At the PBEsol level, Ca2Rh3Ni [R-3m, rhombohedral] (+2% uniaxial strain along [1-100]) shows a lowest optical phonon frequency at Γ (imaginary shown as negative) of 102.3 cm^-1.